Computed values

## FeRb2Te2 (space group Ibam)
r2SCAN+rVV10 results
minimum Fe–Te interatomic distance: 2.67 Å
minimum Rb–Te interatomic distance: 3.60 Å

## Ga3Zn4Th (space group P4/mmm)
DFT-r2SCAN results
nearest-neighbour Ga–Ga distance: 2.41 Å
minimum Zn–Ga interatomic distance: 2.53 Å
minimum Th–Ga interatomic distance: 3.26 Å

## TaSnSe2 (space group C2)
DFT-r2SCAN results
minimum Ta–Se interatomic distance: 2.55 Å
minimum Sn–Se interatomic distance: 2.88 Å

## ordered W0.875Mo0.125 (space group R-3m)
DFT-r2SCAN results
minimum W–Mo interatomic distance: 2.74 Å

## PtNb2Se2S4 (space group C2/m)
r2SCAN+rVV10 results
minimum Pt–S interatomic distance: 2.32 Å
minimum Pt–Se interatomic distance: 2.45 Å
minimum Nb–S interatomic distance: 2.48 Å

## BaAgTl2Br5 (space group Cmc2_1)
r2SCAN+rVV10 results
minimum Ag–Br interatomic distance: 2.65 Å
minimum Tl–Br interatomic distance: 3.17 Å
minimum Ba–Br interatomic distance: 3.25 Å

## erbium pentaphosphate (ErP5O14) (space group Pnma)
DFT-r2SCAN results
minimum P–O interatomic distance: 1.46 Å
minimum Er–O interatomic distance: 2.24 Å

## ordered Cs0.25Li0.75I (space group Pm)
r2SCAN+rVV10 results
minimum Li–I interatomic distance: 2.71 Å
minimum Cs–I interatomic distance: 3.82 Å